Calculated properties

| formula | space group | case | method | remark | surface energy per unit area [J/m^2] | experiment |
|---|---|---|---|---|---|---|
| orthorhombic SiO2(100) surface | Pna2_1 | 10.2 Å thick film | MACE-MPA-0 (machine-learned potential) | - | 1.81 | SiO2 (amorphous): mean surface energy = 0.259 J/m² (296 K, surface enthalpy, dried precipitated silica gel, heat of solution calorimetry) |
| 2H-CuScO2 | P63/mmc | (11-20) surface, 8.0 Å film | PBE | doubtful: it includes the strain energy of another functional's geometry | 1.14 | - |
| tetragonal ordered Al0.75In0.25(100) surface | I4/mmm | 8.4 Å thick film | PBEsol | - | 0.78 | - |
| Al2PAs | Pmn21 | (100) surface, 9.9 Å film | LDA | doubtful: it includes the strain energy of another functional's geometry | 0.98 | - |
| CoFe | Pm-3m | (110) surface, 7.8 Å film | revPBE | doubtful: it includes the strain energy of another functional's geometry | 2.63 | - |
| cubic ordered Sc0.5Ga0.5N(001) surface | Fd-3m | 8.7 Å thick film | PET-OMAD-S (machine-learned potential) | - | 1.03 | - |
| Mg2Cd3Te5 | R3m | (11-20) surface, 9.2 Å film | SevenNet-0 (machine-learned potential) | - | 0.22 | - |
| tetragonal CsO2(001) surface | - | 7.1 Å thick film | PBE | - | 0.12 | - |
| zinc-blende BAs(110) surface | - | 8.4 Å thick film | LAK | doubtful: it includes the strain energy of another functional's geometry | 1.60 | - |
| monoclinic ScBN2(001) surface | C2/m | 14.6 Å thick film | PBE | - | 0.47 | - |
| monoclinic ordered In0.75Al0.25As(010) surface | Cm | 4.2 Å thick film | PET-MAD-S 1.6 (machine-learned potential) | - | 0.52 | - |
| L12 VPt3(111) surface | - | 13.6 Å thick film | MEAM (force field) | - | 2.05 | - |